Within LAK on r2SCAN geometries, an O atom (bonded to 2 Ga and 1 Zn; 3.98 Å from the defect) at interstitial H (charge -1; as H on metal; nearest metals Ga at 1.7 Å, Zn at 1.9 Å, Ga at 2.4 Å, Ga at 2.6 Å and Ga at 3.2 Å) in a-InGaZnO$_{4}$ (cooling rate 3 K/ps) (remark: such values missed their lab check; a learned potential made the glass; usually not the lowest form at this charge) is found to have a ¹⁷O quadrupole coupling C_Q (eQV_zz/h) of 4.40 MHz.
the gas-phase ion-pair formation e⁻ + SnFBr → SnBr⁺ + F⁻ + e⁻ was studied in CCSD(T)//ωB97X-D3(BJ) (remark: not checked against measurements), where its thermochemical threshold at 0 K equals 8.81 eV.
The reaction [C4H7O]* + Ru(tmm)(CO)3 → [C4H7O]Ru(tmm)(CO)2* + CO (Ru(tmm)(CO)3 = tricarbonyl(trimethylenemethane)ruthenium) at a full inhibitor layer of butanal (bound by butanal → C4H7O* + H*; 3.8 per nm²) on clean C54-TiSi$_{2}$(001) surface (supercell area 1.57 nm², p$_{gas}$ = 10 Pa) was studied in transition-state theory on optB88-vdW//r2SCAN+rVV10 (remark: not checked against measurements; from a constrained structure, not a true saddle; the constraint may raise the top; the slab has a lower form; with estimated vibrations), where its E$_{a}$(from adsorbed state, 250 °C) in the Arrhenius rate law equals 2.49 eV, its log10 k$_{fwd}$ (k$_{fwd}$ in s⁻¹, adsorbed reactant) at 250 °C equals -12.6, its decadic logarithm of the reverse reaction rate constant, k in s⁻¹, at 250 °C equals -4.1 and its log10 of the reactive sticking coefficient at 250 °C equals -22.6.
a mirror-symmetric WS$_{2}$/MoS$_{2}$/WS$_{2}$ trilayer in the AbA/BcB/AbA configuration (stacking sequence read from the bottom up, capital letters denote anions, lattice-matched by strain) was studied in r2SCAN+rVV10 (remark: not checked against measurements), where its Δz between the facing atomic planes of layers 1 and 2 (bottom layer = 1) equals 3.117 Å and its Δz between the facing atomic planes of layers 2 and 3 (bottom layer = 1) equals 3.117 Å.
H_i near the interface of Al$_{0.25}$Ga$_{0.75}$N grown pseudomorphically on GaN(0001) (0.1 Å into the Al0.25Ga0.75N from interface 2, the N face, (000-1), of GaN against Al0.25Ga0.75N, bonded to 1 Ga + 1 N at charge +1, bonded to 1 Al + 2 Ga at charge -1) was studied in HSE06 (remark: one site in one model; one charge is only metastable; its depth differs with its charge; this method missed its lab check), where its +1/0 CTL relative to the GaN VBM equals 3.61 eV, its thermodynamic transition level (+1/0), energy below the conduction band edge of GaN equals -0.40 eV, its +1/0 CTL relative to the Al$_{0.25}$Ga$_{0.75}$N VBM equals 3.82 eV and its thermodynamic transition level (+1/0), energy below the conduction band edge of Al$_{0.25}$Ga$_{0.75}$N equals -0.11 eV.
Within ωB97M-V//ωB97X-D3(BJ), gaseous P(NMe2) (name: (dimethylamido)phosphorus) is found to have a spin multiplicity of the ground state of 1.
$\mathrm{Sn_{Si}}$-$\mathrm{H_{i}}$ in α-quartz silicon dioxide (P3$_{2}$21, no. 154) (charge 0, spin 1/2, about C1 symmetry, nucleus: O with 1 Si at 1.60 Å and 1 Sn at 2.01 Å, 2.01 Å from the atom with the most spin) was studied in HSE06, where its ¹⁷O A-tensor eigenvalue of smallest magnitude equals -51.6 MHz, its intermediate-magnitude principal value of the ¹⁷O hyperfine tensor equals -52.2 MHz, its ¹⁷O principal hyperfine coupling constant (largest in magnitude) equals -119 MHz and its core correction A$_{1c}$ to the ¹⁷O Fermi-contact hyperfine coupling equals 17.6 MHz.
$\mathrm{Al_{Si}}$ in hafnon (hafnium orthosilicate) (charge 0, spin 1/2, about Cs symmetry, nucleus: Hf with 8 O at 2.09 to 2.35 Å, 2.35 Å from the atom with the most spin) was studied in HSE06 (remark: a lower, rearranged state exists; the isotropic part lacks core polarization), where its isotropic component of the ¹⁷⁷Hf hyperfine tensor equals -10.0 MHz and its ¹⁷⁷Hf anisotropic hyperfine parameter b (A∥ = a + 2b) equals -0.51 MHz.
Within ωB97X-D3(BJ), the gas-phase reaction H2O + SiF(OSiH3)3 → HF + Si(OH)(OSiH3)3 (second reactant: a molecular model of a fluoride; surface modeled: silica) is found to have a reacting H-O bond length in reactant 1 of 0.96 Å, a Mayer bond order of the reacting H-O bond in the first reactant of 1.00, a d(Si–F) of the reacting bond in the second reactant of 1.58 Å, a Si-F Mayer BO (reacting bond, reactant 2) of 1.22 and a Hirshfeld partial charge on Si at the reaction site of the second reactant of 0.63 e.
the Cu vacancy on fcc Cu(311) (ideal cut) was studied in RPBE + transition-state theory with r2SCAN vibrations (remark: the same calculation in r2SCAN missed its lab check on pure metals' adatoms), where its log10 D$_{defect}$ (cm²/s) at 300 °C, ∥ [0$\bar{1}$1] equals -6.4, its log10 of the mass-transfer surface diffusivity δ$_{s}$·D$_{s}$ in cm^3/s along [0$\bar{1}$1] at 100 °C equals -19.7, its log10 of the mass-transfer surface diffusivity δ$_{s}$·D$_{s}$ in cm^3/s along [0$\bar{1}$1] at 300 °C equals -16.3 and its log10 of the mass-transfer surface diffusivity δ$_{s}$·D$_{s}$ in cm^3/s along [0$\bar{1}$1] at 400 °C equals -15.4.
a free pair of neutral chromium and silver atoms (positive sign corresponds to δ+ on Ag, lowest electronic state obtained) was studied in scalar-relativistic r2SCAN, where its μ at 0.6 Å separation equals -2.75 D, its μ at 0.7 Å separation equals -2.25 D, its μ at 0.8 Å separation equals -2.24 D, its μ at 0.9 Å separation equals -2.44 D, its μ at 1 Å separation equals -2.61 D and its μ at 1.1 Å separation equals -2.62 D.
Within rev-vdW-DF2//PBE0-D3(BJ), the gas-phase reaction Mo(PhEt)2 → Mo(PhEt) + PhEt (PhEt: ethylbenzene) (remark: not checked against measurements) is found to have a Δ$_{r}$H(298 K) of 357.4 kJ mol⁻¹.
The reaction Mo(PhEt)2 → C16H19Mo* + H* (by C-H scission, on the surface's metal atoms; Mo(PhEt)2 = bis(ethylbenzene)molybdenum) on TiN (100), bare (lateral cell area: 1.16 nm²) was studied in rev-vdW-DF2//r2SCAN+rVV10 (remark: r2SCAN+rVV10 missed its lab check on barriers; a structure isn't fully relaxed; crowded by its periodic images), where its saddle-point energy relative to the isolated reactants equals 0.19 eV.
silicon-doped tetragonal HfO$_{2}$ (P42/nmc) with 3.12% of cation sites taken by Si and 1.56% of O sites empty without charge compensation (zero stress, one Hf$_{31}$SiO$_{63}$ special quasirandom structure (SQS)) was studied in r2SCAN+rVV10, where its volume per cation equals 32.82 Å^3.
the gas-phase electron-impact dissociative ionization MoSCl$_{2}$ + e⁻ → Cl⁺ + MoSCl + 2e⁻ was studied in B2GP-PLYP-D3(BJ)//ωB97X-D3(BJ) (remark: not checked against measurements; spin-contaminated), where its thermochemical threshold at 0 K equals 17.11 eV.
Within HSE06 on r2SCAN geometries, an O atom (neighbours Ga at 1.81 Å (which has 4 O), Zn at 1.91 Å (3 O), Zn at 1.95 Å (4 O); 5.72 Å from the defect) at an O vacancy holding one H (charge 0; as H on metal; the missing O was bonded to 4 Zn; nearest metals Zn at 1.8 Å, Zn at 1.8 Å, Zn at 2.2 Å, Zn at 2.7 Å and Zn at 3.3 Å) in amorphous Ga-Zn-O with Ga:Zn = 1:5 (remark: not checked against measurements; a learned potential made the glass; it may ionize in a larger cell; this form is never the stable one in HSE06) is found to have a ¹⁷O isotropic hyperfine coupling constant of -15.9 MHz, a ¹⁷O hyperfine tensor eigenvalue closest to zero of -8.7 MHz, a ¹⁷O hyperfine principal value (intermediate in magnitude) of -8.9 MHz and a largest-magnitude ¹⁷O A-tensor principal component of -30.1 MHz.
An O atom (bonded to 3 In and 1 Zn at 1.98 to 2.26 Å) in amorphous In-Ga-Zn oxide (In:Ga:Zn = 5:1:3) (defect-free, quenched sample 4) was studied in LAK on r2SCAN geometries (remark: such values missed their lab check; a learned potential made the glass), where its ¹⁷O quadrupole coupling C_Q (eQV_zz/h) equals 2.33 MHz.
Si3Ge (P-4m2) with P on 2.08% of the Ge sites (2.5×10²⁰ cm⁻³) (ordered alloy, periodic array of neutral dopants, at the undoped r2SCAN lattice, no spin-orbit coupling) was studied in LAK on r2SCAN geometries (remark: the same calculation in HSE06 missed its lab check), where its calculated change in the gap between the host-like VBM and CBM on doping equals -0.024 eV.
Within r2SCAN+rVV10//rev-vdW-DF2, the reaction Mo(CH2CHCH2)Cp(CO)2(g) + 5/2 N2H4(g) → Mo(s) + CH2CCH2(g) + 5 HCN(g) + 2 CO(g) + 11/2 H2(g) (remark: this method missed its lab check, putting depositions too far uphill) is found to have a ΔE$_{elec}$ of reaction of 10.04 eV, a Gibbs free energy of reaction at 200 °C and 1 bar partial pressure of each gas of 1.39 eV, a Gibbs free energy of reaction at 300 °C and 1 bar partial pressure of each gas of -0.05 eV and a Gibbs free energy of reaction at 400 °C and 1 bar partial pressure of each gas of -1.51 eV.
the reaction Al(CH3)2Cl* → Al(CH3)2* + Cl* on Al/Rh-terminated RhAl(110) was studied in rev-vdW-DF2 (remark: this method puts whole depositions too far uphill), where its ΔE of reaction with adsorbates at infinite separation equals 0.08 eV.
the dissociative attachment process e + SiHClBrI → H + SiClBrI⁻ in the gas phase was studied in PBE0-D3(BJ)//ωB97X-D3(BJ) (remark: not checked against measurements), where its thermochemical threshold at 0 K equals 0.50 eV.
Within transition-state theory on PBE0-D3(BJ), the gas-phase reaction Sb(OiPr)3 → SbH(OiPr)2 + Me2CO (remark: not checked against measurements) is found to have a log10 of the HPL rate constant k∞ in s⁻¹ at 200 °C of -4.7, a log10 of the HPL rate constant k∞ in s⁻¹ at 300 °C of -1.5 and a log10 of the HPL rate constant k∞ in s⁻¹ at 400 °C of 0.7.
the aqueous cleavage of the Si-O bond of Si(OSiH3)F2-OSiH3 (a cluster model of SiO2) by water (3 further explicit waters, in pure water, associative path) was studied in ωB97M-V/C-PCM//B3LYP-D4 (remark: this method missed its lab check), where its Gibbs free energy of the fourth transition state (Si-O bond cleavage) relative to the separated reactants at 25 °C equals 47.8 kJ mol⁻¹ and its ΔG of the product complex vs. separated reactants (25 °C) equals 32.1 kJ mol⁻¹.
the aqueous cleavage of the Si-N bond of Si(NHSiH3)2(NH2)-NH2 (a cluster model of silicon nitride) by acid hydrolysis with H3O⁺ (3 further explicit waters, etchant at 1 mol/L, associative path) was studied in ωB97M-V/SMD//B3LYP-D4 (remark: this method missed its lab check; the vibrations don't confirm a saddle; ωB97M-V's Si-N barriers are far below those from measured etch rates), where its ΔG‡(25 °C, largest rise from reactants or any earlier minimum) equals 21.2 kJ mol⁻¹ and its log10 of the per-bond transition state theory rate in s⁻¹ at 25 °C in 1 M etchant equals 9.1.